When HgAlSCl (P3m1) is calculated with RPA@r2SCAN, the formation energy is -1.16 eV per atom.